Crystal	Space group	Method	Result
La4PTe3	Cmmm	r2SCAN+rVV10	mean Bader charge (La) 1.54 e; mean Bader charge (P) -1.96 e; mean Bader charge (Te) -1.40 e
Ni5MnTe	P4/mmm	r2SCAN	mean Bader charge (Mn) 0.71 e; mean Bader charge (Ni) -0.13 e; mean Bader charge (Te) -0.07 e
InAgSrBa	Amm2	r2SCAN	mean Bader charge (Ba) 1.12 e; mean Bader charge (Sr) 1.27 e; mean Bader charge (Ag) -1.19 e; mean Bader charge (In) -1.21 e
HfCoGa2	I4mm	r2SCAN	mean Bader charge (Hf) 1.53 e; mean Bader charge (Co) -0.92 e; mean Bader charge (Ga) -0.30 e
ZnPtPd2	P4/mmm	r2SCAN	mean Bader charge (Pd) -0.17 e; mean Bader charge (Pt) -0.18 e; mean Bader charge (Zn) 0.52 e
Mg4LaSr3	P4/mmm	r2SCAN	mean Bader charge (Sr) 1.13 e; mean Bader charge (La) 0.65 e; mean Bader charge (Mg) -1.01 e
Mn4Ti3P4	Immm	r2SCAN	mean Bader charge (Ti) 1.41 e; mean Bader charge (Mn) 0.38 e; mean Bader charge (P) -1.44 e
CsPb2MnCl8	P-1	r2SCAN+U+rVV10	mean Bader charge (Cs) 0.88 e; mean Bader charge (Pb) 1.33 e; mean Bader charge (Mn) 1.60 e; mean Bader charge (Cl) -0.64 e
Bi3Al5O12	Ia-3d	r2SCAN	mean Bader charge (Bi) 1.99 e; mean Bader charge (Al) 2.57 e; mean Bader charge (O) -1.57 e
Al3ZrHf5	P63/mcm	r2SCAN	mean Bader charge (Hf) 0.51 e; mean Bader charge (Zr) 0.72 e; mean Bader charge (Al) -1.09 e
Ga3Au4La2Ge	P-4m2	r2SCAN	mean Bader charge (La) 1.65 e; mean Bader charge (Au) -1.08 e; mean Bader charge (Ga) 0.32 e; mean Bader charge (Ge) 0.06 e
Sr3Pd20Si6	Fm-3m	r2SCAN	mean Bader charge (Sr) 1.36 e; mean Bader charge (Pd) -0.45 e; mean Bader charge (Si) 0.81 e
C6H5NO5S	P-1	r2SCAN+rVV10	mean Bader charge (C) 0.46 e; mean Bader charge (H) 0.34 e; mean Bader charge (O) -1.33 e; mean Bader charge (N) -1.34 e; mean Bader charge (S) 3.52 e
Al3Pd2La	P6/mmm	r2SCAN	mean Bader charge (La) 1.49 e; mean Bader charge (Pd) -1.98 e; mean Bader charge (Al) 0.82 e
C10H12Cl2O4	P21/c	r2SCAN+rVV10	mean Bader charge (C) 0.42 e; mean Bader charge (H) 0.10 e; mean Bader charge (O) -1.18 e; mean Bader charge (Cl) -0.32 e
C22H22Cl2CuN2O8S2	P-1	r2SCAN+rVV10	mean Bader charge (N) -1.31 e; mean Bader charge (H) 0.08 e; mean Bader charge (Cu) 1.01 e; mean Bader charge (C) 0.07 e; mean Bader charge (O) -1.05 e; mean Bader charge (S) 0.07 e
AlZr2Y	Cmcm	r2SCAN	mean Bader charge (Y) 1.50 e; mean Bader charge (Zr) 0.20 e; mean Bader charge (Al) -1.91 e
MgNaBO3	C2/c	r2SCAN	mean Bader charge (Na) 0.88 e; mean Bader charge (Mg) 1.77 e; mean Bader charge (B) 2.40 e; mean Bader charge (O) -1.68 e
Sn2Pd9La	P4/mmm	r2SCAN	mean Bader charge (La) 1.46 e; mean Bader charge (Pd) -0.35 e; mean Bader charge (Sn) 0.86 e
PdIrBaGe2	I-4m2	r2SCAN	mean Bader charge (Ba) 1.31 e; mean Bader charge (Ir) -0.80 e; mean Bader charge (Pd) -0.41 e; mean Bader charge (Ge) -0.05 e
Ag11Sr3	Immm	r2SCAN	mean Bader charge (Sr) 1.41 e; mean Bader charge (Ag) -0.38 e
ZrAl3-type TlPd3	I4/mmm	r2SCAN	mean Bader charge (Pd) -0.15 e; mean Bader charge (Tl) 0.45 e
C12H9F6N4P	P21	r2SCAN+rVV10	mean Bader charge (C) 0.40 e; mean Bader charge (H) 0.15 e; mean Bader charge (P) 4.00 e; mean Bader charge (N) -1.30 e; mean Bader charge (F) -0.83 e
Ca3GaAs3	Pnma	r2SCAN	mean Bader charge (Ca) 1.43 e; mean Bader charge (Ga) 0.53 e; mean Bader charge (As) -1.60 e